DFT results

SevenNet-l3i5 (machine-learned potential) run on Sc3In3Sb2Te4 (space group P-1) finished: bulk modulus B0 = 33 GPa
WC run on Ca₂RuRhO₆ (space group C2/m, no. 12), (110)-oriented surface, film 11.9 angstroms in thickness (remark: doubtful) finished: workfunction = 4.6 eV
SCAN+rVV10 run on ordered Cd₀.₈₇₅Zn₀.₁₂₅Se₀.₆₂₅Te₀.₃₇₅ (space group Pm, no. 6), neutral antisite Zn on the Te sublattice (site 3 of 3), 32-atom supercell, referenced to the pure elements (remark: doubtful: it includes the strain energy of another functional's geometry) finished: defect formation energy = 3.1 eV
GGA-PBEsol run on Fe3Co4Ni5 (space group P2/m) finished: lattice parameter along the a axis = 4.932 Å, lattice constant b = 3.477 Å, unit-cell edge length c = 7.766 Å
optB86b-vdW run on Sr₂SnO₄ (space group P4₂/ncm, no. 138), Na dopant on a Sr site, 1 out of 8 finished: total magnetic moment per cell = 1.001 Bohr magnetons, maximum local spin moment = 0.156 Bohr magnetons
HSE06 hybrid DFT run on Ti₂PtCuAl₂ (space group P6̄m2, no. 187), Hf dopant on a Ti site, 1 out of 16 (remark: doubtful: the cells may differ in a second way, such as a distortion that only some of them made, so their differences needn't come from the stated change) finished: energy of substitution = -0.5 eV
GGA-PBEsol run on LaO3 (space group Cmcm) finished: lowest zone-centre optic mode frequency (negative when imaginary) = 76.90 1/cm
PET-MAD-S 1.6 (machine-learned potential) run on Sc₂Cu₂Sn (space group P4/mbm, no. 127), (101)-oriented surface, film 9.3 angstroms in thickness finished: specific surface energy = 1.5 J m⁻²
r2SCAN meta-GGA run on NbWOs₆ (space group P3̄m1, no. 164) finished: lattice parameter along the a axis = 5.541 Å, unit-cell edge length c = 8.850 Å, crystal density = 20.01 g/cm^3, mean nearest-neighbour (NN) spacing = 2.685 Å, mean Nb–neighbor distance (12 nearest neighbors) = 2.767 Å
r2SCAN meta-GGA run on AuZn₅ (space group P2₁/m, no. 11), (010)-oriented surface, film 16.0 angstroms in thickness finished: workfunction = 4.2 eV
r2SCAN meta-GGA run on ordered ZnS₀.₂Se₀.₄Te₀.₄ (space group I4̄m2, no. 119), Sb dopant on a Zn site (next to 4 Te), 1 out of 15 finished: total magnetic moment per cell = 1 Bohr magnetons, maximum local spin moment = 0.321 Bohr magnetons
r2SCAN meta-GGA run on Ba₂AgO₆I (space group R3̄, no. 148), Se dopant on an I site, 1 out of 4 (remark: doubtful) finished: total magnetic moment per cell = 0.259 Bohr magnetons, maximum local spin moment = 0.080 Bohr magnetons
HSE06 hybrid DFT run on Ti₃Pt₂NiSi₃ (space group Imm2, no. 44), (010)-oriented surface, film 12.2 angstroms in thickness finished: theoretical direct gap Eg,dir = 0.687 eV
DFT-LDA run on In₂AlAs₂Sb (space group Cm, no. 8), (010)-oriented surface, film 4.3 angstroms in thickness finished: E_vac − E_VBM = 5.3 eV
r2SCAN meta-GGA run on NiSe2V2O10 (space group P-1) finished: maximum local spin moment = 1.616 Bohr magnetons
r2SCAN+D3(BJ)-ATM run on ordered Sc₀.₅In₀.₅N (space group P3m1, no. 156), (112̄0)-oriented surface, film 3.6 angstroms in thickness finished: electron affinity (EA) = 2.9 eV